Computed values

Compound	Space group	Case	Theory	Remark	Result	lab value
Ga₅BAs₆	P3m1, no. 156	neutral arsenic monovacancy (site 4 of 6), 48-atom supercell, referenced to the pure elements	MACE-MPA-0+D3(BJ) (machine-learned potential)	-	ΔEf 1.4 eV	-
(100)-oriented AlPb surface	C2/m, no. 12	15.8 Å thick film	DFT (PBE)	-	electron work function 3.9 eV	-
(010)-oriented CoFe surface	Cmmm, no. 65	4.0 Å thick film	DFT (PBEsol)	-	N(E) within ~0.2 eV of EF 0.822 states/eV per atom; spin polarisation in the vicinity of the Fermi level -61.68 %; largest on-site spin moment 2.809 Bohr magnetons	-
chalcopyrite ZnSiP₂	-	-	r2SCAN meta-GGA	-	volume 19 Å3/atom	-
C15 SrPt₂	-	-	r2SCAN meta-GGA	-	formation energy per atom -0.9 eV atom⁻¹	-
ordered AlSe₀.₇₅S₀.₂₅	P3m1, no. 156	chlorine on the sulfur site, 1-in-4 replacement	SevenNet-l3i5+D3(BJ) (machine-learned potential)	-	substitution energy 0.1 eV	-
m-ZrO₂	-	yttrium on the zirconium site, 1-in-8 replacement	DFT-LDA	doubtful: it includes the strain energy of another functional's geometry	substitution energy 2.5 eV	-
Cd₄ZnS₂Se₃	Imm2, no. 44	-	DFT (PBEsol)	-	formation energy per atom -0.6 eV atom⁻¹	-
L12 FeNi3	Pm-3m	-	r2SCAN meta-GGA	-	N(E) within ~0.4 eV of EF 0.600 states/eV per atom; spin polarisation in the vicinity of the Fermi level -56.46 %; largest on-site spin moment 3.167 Bohr magnetons	ordered moment 3.1 μB (single crystal, for Fe, 300 K, atomically ordered, neutron scattering)
(100)-oriented orthorhombic GdScO₃ surface	-	8.7 Å thick film	DFT (PBE)	-	ionization potential (IP) 5.7 eV	-
AlN	P6̄m2, no. 187	-	r2SCAN+rVV10	-	stiffness matrix element C44 38.73 GPa; polycrystalline Poisson's ratio ν (Hill average) 0.290	AlN (P63mc): Poisson's ratio 0.25 (ceramic, hot-pressed)
InGa₃SeS₃	P3m1, no. 156	neutral copper at an interstitial site, 32-atom supercell, referenced to the pure elements	PET-OMAD-S (machine-learned potential)	doubtful: it includes the strain energy of another functional's geometry	ΔEf 1.0 eV	-
InGaAlSb₃	P3m1, no. 156	neutral aluminum monovacancy, 24-atom supercell, referenced to the pure elements	DFT-LDA	doubtful: it includes the strain energy of another functional's geometry	ΔEf 2.4 eV	-
(112̄0)-oriented NiAl₆ surface	R3̄m, no. 166	5.6 Å thick film	DFT (PBEsol)	-	electron work function 4.2 eV	-
(010)-oriented brookite TiO₂ surface	-	4.6 Å thick film	DFT-LDA	-	CBM depth below vacuum 5.1 eV	TiO2 (rutile, P42/mnm): electron affinity 4 eV (single crystal, derived from Au barrier height, assuming effective mass 9 m0, Au Schottky barrier)
Si	I4₁/amd, no. 141	neutral hydrogen at an interstitial site, referenced to the elemental phases, 32 atoms per supercell, biaxial ε∥ = +1% in (001)	DFT-LDA	doubtful: it includes the strain energy of another functional's geometry	ΔEf 1.1 eV	-